First-principles data

- gaseous GaMe(AsH3), name: (arsine)(methyl)gallium: ωB97X-D3(BJ) E_ZPE 1.577 eV
- gaseous COS⁻, doublet, anion of: carbonyl sulfide: ωB97X-D3(BJ) (remark: the ion is at best metastable) E_ZPE 0.184 eV
- gaseous MoOF4, name: tetrafluorooxomolybdenum: ωB97X-D3(BJ) E_ZPE 0.360 eV, lowest vibrational frequency in the harmonic approximation 95 cm^-1, highest harmonic frequency ω_max 1159 cm^-1
- gaseous Si(NMe2)3(OH)⁺, doublet, cation of: tris(dimethylamino)(hydroxy)silane: ωB97X-D3(BJ) E_ZPE 7.197 eV
- gaseous Ir(C5Me5)(CO)⁺, doublet, cation of: carbonyl(pentamethylcyclopentadienyl)iridium: ωB97X-D3(BJ) E_ZPE 6.315 eV
- gaseous SiCl2(NH2), name: amidodichlorosilicon: ωB97X-D3(BJ) E_ZPE 0.800 eV, lowest vibrational frequency in the harmonic approximation 140 cm^-1, highest harmonic frequency ω_max 3706 cm^-1
- gaseous SeCl4, name: selenium tetrachloride: ωB97X-D3(BJ) E_ZPE 0.147 eV, lowest vibrational frequency in the harmonic approximation 101 cm^-1, highest harmonic frequency ω_max 447 cm^-1
- gaseous IrBr2, name: iridium dibromide: ωB97X-D3(BJ) E_ZPE 0.041 eV
- gaseous WMe, name: methyltungsten: ωB97X-D3(BJ) E_ZPE 0.928 eV, lowest vibrational frequency in the harmonic approximation 534 cm^-1, highest harmonic frequency ω_max 3081 cm^-1
- gaseous IrF3⁻, quartet, anion of: iridium trifluoride: ωB97X-D3(BJ) (remark: a ground state's spin is unsure) E_ZPE 0.127 eV
- gaseous ZnMe(SH)⁺, doublet, cation of: methyl(sulfanyl)zinc: ωB97X-D3(BJ) E_ZPE 1.205 eV, lowest vibrational frequency in the harmonic approximation 58 cm^-1, highest harmonic frequency ω_max 3183 cm^-1
- gaseous CuBr2⁻, singlet, anion of: copper dibromide: ωB97X-D3(BJ) E_ZPE 0.041 eV
- gaseous ZnEt(NHtBu), name: (tert-butylamido)(ethyl)zinc: ωB97X-D3(BJ) E_ZPE 5.522 eV
- gaseous CHBr3⁻, doublet, anion of: tribromomethane: ωB97X-D3(BJ) E_ZPE 0.427 eV, lowest vibrational frequency in the harmonic approximation 38 cm^-1, highest harmonic frequency ω_max 3242 cm^-1
- gaseous AlMe2(CH2SiMe3), name: dimethyl(trimethylsilylmethyl)aluminium: ωB97X-D3(BJ) E_ZPE 5.707 eV
- gaseous CN⁻, singlet, anion of: cyano radical: ωB97X-D3(BJ) E_ZPE 0.135 eV, harmonic frequency 2170 cm^-1